HSE06 run on monoclinic HfO2, (Si_Hf–V_O) defect complex, charge -1, spin 1/2, on the O site with 3 Hf at a mean 2.08 Å, about C1 symmetry, nucleus: O with 1 Si at 1.70 Å and 2 Hf at 2.08 to 2.19 Å, 1.7 Å from the atom with the most spin finished: isotropic ¹⁷O hyperfine coupling a = -29.2 MHz, axial ¹⁷O hyperfine coupling b (A∥ = a + 2b) = -6.39 MHz, quadrupole coupling eQVzz/h of ¹⁷O = -3.04 MHz, field-gradient asymmetry η = 0.71, net spin on the atom (in its Voronoi cell) = 0.041 electrons, net s spin on the atom (in its PAW sphere) = 0.003 electrons
PBEsol on HSE06 geometries run on α-quartz SiO2, (V_O–V_O) defect complex, charge -1, spin 1/2, about C2 symmetry, nucleus: O with 2 Si at 1.59 to 1.68 Å, 1.68 Å from the atom with the most spin, mean of 2 alike finished: isotropic ¹⁷O hyperfine coupling a = 3.27 MHz, axial ¹⁷O hyperfine coupling b (A∥ = a + 2b) = -1.07 MHz, quadrupole coupling eQVzz/h of ¹⁷O = -5.34 MHz, net spin on the atom (in its Voronoi cell) = 0.022 electrons